At the r2SCAN+rVV10//rev-vdW-DF2 level, the reaction SiH3Cl* → SiH3* + Cl* on Si-terminated Mo3Si(110) precovered with 8.9 Cl per nm² (1.35 nm² cell) (remark: the same calculation in rev-vdW-DF2 missed its lab check on clean surfaces' barriers; the saddle has no imaginary mode on a rigid slab; the layer rearranges into a higher form than its reference, and a lower one may exist; DFT didn't follow the whole path) shows an E_TS − E_IS, with the adsorbed reactant as initial state of 2.82 eV and a TS energy vs. gas-phase reactant of 2.49 eV.
According to ωB97M-V/SMD//B3LYP-D4 with 12 explicit outer waters, the aqueous [Ga(C6H4O2)3]³⁻ ion (octahedral, singlet, ligand bound by 6 phenolic O; ligand, in any protonation state: catecholate) has a net IAO charge on the outer-sphere waters of -0.68 e.